Q: What does PBEsol give for RbTcF6 in Fm-3m (remark: doubtful: the average over energy may be far from the value at the Fermi level itself, and can even change the other way)?
A: The density of states within about 0.2 eV of the Fermi energy is 2.070 states/eV per atom.

Task: estimate the HSE06 result for V5Ni in Cmmm.
Answer: atomic volume 13 Å3/atom

Task: estimate the HSE06 result for InGa2N3 in Imm2.
Answer: calculated bandgap energy 1.9 eV

Q: What does HSE12 give for MgHfN2 in R-3m?
A: The calculated bandgap energy is 2.5 eV.

Q: What does PBEsol give for Au3BiS4 in I-42m?
A: The lowest ω_opt(Γ) (< 0 if imaginary) is 20.20 1/cm.

Task: estimate the HSE06 result for KMg2Cd2As3 in R-3m.
Answer: calculated bandgap energy 0.9 eV

Task: estimate the PET-MAD-S 1.6 (machine-learned potential) result for Y6WO12 in R-3 (-1.2% uniaxial strain parallel to [0001]) (remark: without LO-TO splitting).
Answer: ω_max(Γ) 793 1/cm

Q: What does PBEsol give for MgZn6O7 in Imm2?
A: The electron effective mass is 0.17 m_0.

Q: What does PBEsol give for RuCoNiAl3 in P4mm (-1% (110) biaxial strain) (remark: without LO-TO splitting)?
A: The ω_max(Γ) is 407 1/cm.

Task: estimate the PBEsol+SOC result for Y2RuCo3 in R-3m (constrained to the Sc2RuCo3 lattice).
Answer: calculated bandgap energy 0.0 eV

Task: estimate the r²SCAN+rVV10 result for Sn5C in P3m1.
Answer: density of states within about 0.2 eV of the Fermi energy 0.249 states/eV per atom

Q: What does r²SCAN+rVV10 give for MgZnSn2O6 in R3?
A: The electron effective mass is 0.27 m_0.

Task: estimate the r²SCAN+rVV10 result for HfTiS2Se2 in P3m1.
Answer: atomic volume 23 Å3/atom

Q: What does sX-LDA give for lanthanum yttrium oxide in P3m1 (-2.25% (0001) biaxial strain)?
A: The calculated minimum direct band gap is 5.740 eV.

Task: estimate the PBEsol result for Mg2PtPd in Cmmm.
Answer: density of states within about 0.2 eV of the Fermi energy 0.218 states/eV per atom, avg. Fermi velocity vF 10.42 10⁵ m/s, G_VRH 53.42 GPa, E_VRH 139.8 GPa, intraband plasma frequency ωp (isotropic average) 6.714 eV and bulk resistivity × MFP, directional mean 12.48 10⁻¹⁶ Ω m²

Task: estimate the HSE06 result for Cd4Zn3S5Te2 in R3m.
Answer: atomic volume 26 Å3/atom